Computed values

r²SCAN+U gives CuCo₂Fe₃P₆O₂₄ (space group P1) an enthalpy of formation of -1.96 eV per atom. r²SCAN+U+rVV10 predicts that nickel plutonium bromide (NiPuBr₆) (space group C2/m) has an enthalpy of formation of -1.18 eV per atom. r²SCAN+rVV10 predicts that KDySe2 (space group R-3m) has an enthalpy of formation of -2.06 eV per atom. r²SCAN+rVV10 predicts that C₉H₆F₃N (space group P2₁/c) has an enthalpy of formation of -0.36 eV per atom. DFT (r2SCAN) gives NbCuGaAl (space group Pmmm) an enthalpy of formation of -0.36 eV per atom. r²SCAN+rVV10 gives Ba2SnBiP (space group P21/m) an enthalpy of formation of -0.95 eV per atom. r²SCAN+rVV10 predicts that barium palladium tin selenide (BaPd₂SnSe₄) (space group I4̄2m) has an enthalpy of formation of -0.84 eV per atom. DFT (r2SCAN) predicts that SrMgCu₂ intermetallic (space group P6₃/mmc) has an enthalpy of formation of -0.05 eV per atom. r²SCAN+U+rVV10 predicts that ordered MnBr₀.₅Cl₂.₅ (space group Amm2) has an enthalpy of formation of -1.10 eV per atom. DFT (r2SCAN) gives Cs2CeZnO4 (space group I-4) an enthalpy of formation of -2.23 eV per atom. DFT (r2SCAN) predicts that Y₂Ru₂Al intermetallic (space group Cmce) has an enthalpy of formation of -0.49 eV per atom. DFT (r2SCAN) predicts that cadmium tin oxide (Cd₂Sn₃O₈) (space group C2/m) has an enthalpy of formation of -1.66 eV per atom. DFT (r2SCAN) predicts that copper zinc germanide (Cu₉Zn₂Ge) (space group P4/mmm) has an enthalpy of formation of -0.04 eV per atom. r²SCAN+rVV10 predicts that ordered Cd₀.₅Zn₀.₅Cl₂ (space group C2/m) has an enthalpy of formation of -1.40 eV per atom. DFT (r2SCAN) predicts that La₄N₂S₃ (space group C2/c) has an enthalpy of formation of -2.21 eV per atom. DFT (r2SCAN) gives Y₂In₃Ga₂ intermetallic (space group Cmmm) an enthalpy of formation of -0.54 eV per atom. DFT (r2SCAN) predicts that CaAg₆Sn₆ intermetallic (space group Immm) has an enthalpy of formation of -0.05 eV per atom. r²SCAN+rVV10 gives rubidium lead antimonide (Rb₂PbSb₂) (space group C2/m) an enthalpy of formation of -0.44 eV per atom. DFT (r2SCAN) predicts that BaSr₂OsO₈ (space group P2/m) has an enthalpy of formation of -2.10 eV per atom. DFT (r2SCAN) gives MgHfZn₃ intermetallic (space group Cmcm) an enthalpy of formation of -0.20 eV per atom. r²SCAN+rVV10 gives Y₂CI₂ (space group P3̄m1) an enthalpy of formation of -1.21 eV per atom. DFT (r2SCAN) predicts that Ni₉Pd₂Pt intermetallic (space group P4/mmm) has an enthalpy of formation of -0.01 eV per atom. DFT (r2SCAN) gives Mg₂Cu₄Ga₃ intermetallic (space group Cmce) an enthalpy of formation of -0.16 eV per atom. DFT (r2SCAN) gives HfTiFe2 (space group P4/mmm) an enthalpy of formation of -0.14 eV per atom.